Simulation summary

| Crystal | Space group | Functional | Result |
|---|---|---|---|
| Co8Ge2B3 | Pmmn | r2SCAN | Co 3d contribution to N(EF) in states per eV per Co atom 0.62; Ge 4s contribution to N(EF) in states per eV per Ge atom 0.038; Ge 4p contribution to N(EF) in states per eV per Ge atom 0.10; B 2p contribution to N(EF) in states per eV per B atom 0.089 |
| NiSiO3 | C2/c | r2SCAN+U | average Bader charge of Ni 1.38 e; average Bader charge of Si 3.33 e; average Bader charge of O -1.57 e |
| Pd6IrBa12 | R-3 | r2SCAN | Ba 5d contribution to N(EF) in states per eV per Ba atom 0.74; Ir 5d contribution to N(EF) in states per eV per Ir atom 0.17; Pd 4d contribution to N(EF) in states per eV per Pd atom 0.061 |
| Sr3Ca5Mn8O23 | Pm | r2SCAN+U | magnetization 0.36 T; P(EF) 56 % |
| WCrCoO6 | P42nm | r2SCAN+U | second-order elastic constant C11 293 GPa; second-order elastic constant C12 204 GPa; second-order elastic constant C13 140 GPa; second-order elastic constant C33 462 GPa; second-order elastic constant C44 127 GPa; second-order elastic constant C66 234 GPa |
| Cr4W3 | I4/mmm | r2SCAN | calculated fundamental gap including spin–orbit effects 0.00 eV |
| SrGeV2O8 | C2/c | r2SCAN | electron DOS effective mass 7.9 m0; effective DOS Nc (T = 300 K) 5.6e+20 cm⁻³; energy separation to the next conduction band 0.00 eV; mh* 4.2 m0; hole density-of-states effective mass 7.0 m0; NV (300 K) 4.7e+20 cm⁻³ |
| Ga8NiSc2 | P4/mmm | r2SCAN | average Bader charge of Sc 1.41 e; average Bader charge of Ni -0.60 e; average Bader charge of Ga -0.28 e |